monolayer WS2 stacked on monolayer WSe2 by r2SCAN+rVV10 with HSE06 band edges (remark: this method failed a lab check: barrier for holes) → barrier height for holes going from WSe2 to WS2 0.603 eV
Zn3Sn/Al2O3 by r2SCAN with HSE06 band edges (remark: a learned potential made the glass; doubtful) → ΦBp 4.295 eV
Ti5Te4 on Si(001) by r2SCAN with HSE06 band edges (remark: this method failed its lab check) → ΦBn 0.39 eV, ΦBp 0.73 eV
crystalline RuW on amorphous HfSiO4 by r2SCAN with HSE06 band edges (remark: a learned potential made the glass; doubtful) → ΦBp 4.349 eV